Calculated properties

According to HSE06+D3(BJ), a Lu-for-Hf substitution in monoclinic HfSe₃ [No. 11] (substitution level 1/8) has an energy of substitution of 0.3 eV. At the r2SCAN+rVV10 level, Zn substituting for Au (next to 7 In and 1 Sb) in Au3In4Sb2 [P3m1] (1 in 12) (remark: doubtful) shows an energy of substitution of 0.8 eV. According to DFT-PBEsol, Cr substituting for V in VWTaC3 [P3m1] (1 in 4) has an energy of substitution of 1.3 eV. According to r2SCAN+rVV10, a Li-for-Mg substitution (site 2 of 2) in orthorhombic Mg₂ZnSn₅O₈ [No. 25] (substitution level 1/4) has an energy of substitution of 1.0 eV. At the MS0 level, a Cd-for-Al substitution (next to 8 Al and 4 W) in tetragonal Ti₂WAgAl₈ [No. 99] (substitution level 1/16) (remark: doubtful: it includes the strain energy of another functional's geometry) shows an energy of substitution of 0.8 eV. According to DFT-PBEsol, a Zn-for-Al substitution (site 1 of 2) in tetragonal ordered Hf₀.₅Zr₀.₅PdCuAl [No. 115] (substitution level 1/8) has an energy of substitution of 0.7 eV. According to DFT-PBEsol, an As-for-Co substitution in cubic V₃Co [No. 223] (substitution level 1/8) has an energy of substitution of -0.7 eV. At the DFT-r2SCAN level, a Pt-for-Ir substitution in trigonal IrGe₄ [No. 152] (substitution level 1/6) shows an energy of substitution of 0.1 eV. According to DFT-PBEsol, an I-for-Se substitution in trigonal Y₃Sb₂Se [No. 164] (substitution level 1/4) has an energy of substitution of 1.9 eV. At the DFT-HSE06 level, a Bi-for-Sb substitution in monoclinic MgPt₇Sb₂P₂ [No. 12] (substitution level 1/8) shows an energy of substitution of 0.3 eV. According to DFT (LDA), a La-for-Ta substitution in cubic Ta₃Sn [No. 223] (substitution level 1/24) (remark: doubtful: it includes the strain energy of another functional's geometry) has an energy of substitution of 2.0 eV. At the DFT-PBEsol level, a Ni-for-Co substitution in tetragonal Mo₂IrCo [No. 123] (substitution level 1/8) shows an energy of substitution of 0.0 eV.